Calculated properties

Crystal	Symmetry	Case	Theory	Remark	Result	measured
Cu$_{2}$CoMgB	P4/mmm	-	DFT (r2SCAN)	-	bulk elastic modulus 144 GPa	-
SnGe4Se5	Immm	-	hybrid DFT (HSE06)	doubtful: it includes the strain energy of another functional's geometry	formation enthalpy -0.18 eV/atom	-
KNdO2	R-3m	-	MS-PBEl	-	volume per atom 18.0 Å³/atom	-
Ne	Im-3m	-	RS-DDH+SOC	-	calculated lowest direct bandgap 21.14 eV	Ne (solid, Fm-3m): band gap = 21.4 eV (between occupied and unoccupied single-particle bands)
TaWIr6	P-6m2	+2% biaxial strain in the (0001) plane, other dimensions held	DFT (r2SCAN)	-	average DOS within approximately ±0.2 eV of the Fermi level 0.450 states/eV per atom; strain energy per atom 29.21 meV per atom; mean in-plane stress σ$_{∥}$ (positive = tensile) 15.28 GPa	-
Pb$_{2}$BO$_{3}$Br	P321	-	RPA@r2SCAN	-	formation enthalpy -1.79 eV/atom	-
Rh$_{3}$Ti	Pm$\bar{3}$m	(110) plane strained biaxially by +3.6%	DFT (PBEsol)	-	Fermi velocity averaged over the Fermi surface 3.721 10⁵ m/s; strain energy per atom 54.26 meV per atom; mean in-plane stress σ$_{∥}$ (positive = tensile) 16.50 GPa	-
GaTl$_{2}$Cs$_{3}$O$_{6}$	C2/m	(010) plane strained biaxially by -0.75%	hybrid DFT (HSE06)	-	volume per atom 16.8 Å³/atom	-
Ru$_{5}$Rh$_{4}$	I4/mmm	-	PET-OMat-S (machine-learned potential)	-	formation enthalpy 0.04 eV/atom	-
MgLi$_{2}$GeTe$_{4}$	I$\bar{4}$	-	DFT (r2SCAN)	-	calculated lowest direct bandgap 1.641 eV	-
CoIrCr$_{4}$Si$_{2}$	P$\bar{4}$m2	-	DFT (r2SCAN)	doubtful	formation enthalpy -0.16 eV/atom	-
Zr8Mo	I4/mmm	-	vdW-DF-C09	-	average DOS within approximately ±0.2 eV of the Fermi level 1.491 states/eV per atom	-